formula & space group & system & theory & remark & result & experiment \\
\hline
Na$_{3}$Sc$_{3}$Ag$_{6}$As$_{4}$P$_{2}$ & #150 & neutral P monovacancy ($\mathrm{V_{P}}$), supercell size: 36 atoms & DFT (LDA) & doubtful: the moment doesn't fit the electron count, so bands are partly filled on this k-mesh & net spin moment of the cell 0.530 μB; largest spin moment on one atom 0.053 μB & - \\
θ-Al$_{2}$O$_{3}$ & - & neutral Li in an interstitial position ($\mathrm{Li_{i}}$), supercell size: 30 atoms & WC & - & theoretical widest gap near the Fermi level 4.240 eV; theoretical gap between filled and empty levels 0.000 eV & undoped Al2O3 (θ, C2/m): band gap = 7.4 eV \\
ordered W$_{0.6}$Mo$_{0.4}$ (010) surface & #69 & 6.7 Å thick film & optB88-vdW & - & work function 5.10 eV & - \\
RbKCu$_{6}$S$_{4}$ & #8 & - & DFT (PBEsol) & - & mean electron mass 0.22 m_e & - \\
quartz-type GeO$_{2}$ (0001) surface & - & 9.4 Å thick film & DFT (r2SCAN) & doubtful: it includes the strain energy of another functional's geometry & surface energy 1.26 J/m2 & - \\
Pt$_{4}$Pd & #12 & - & DFT (PBEsol) & - & shortest distance between two atoms 2.738 Å & - \\
InGa$_{2}$Al$_{3}$As$_{6}$ & #8 & - & optB88-vdW & doubtful: it includes the strain energy of another functional's geometry & energy of formation -0.44 eV/atom & - \\
NiCuAl (100) surface & #44 & 6.9 Å thick film & DFT (PBE) & - & density of states within about 0.2 eV of the Fermi level 0.576 states/eV per atom & - \\
Hf2Ta3C5 & I4/mmm & (110) surface, 4.5 Å film & DFT (PBE) & - & surface energy 1.79 J/m2 & - \\
Mg3ZnSn2O8 & Pm & - & rigid-ion Morse (force field) & - & transverse speed of sound in a polycrystal 3.249 km/s; elastic Debye temperature 485.4 K & - \\
AuIn$_{2}$ (100) surface & #129 & 7.1 Å thick film & r2SCAN+rVV10 & - & work function 3.99 eV & - \\
WMoS2Se2 & Cm & sheet, 2 layers & PBE+D3(BJ) & - & cleavage energy 0.56 J/m2 & - \\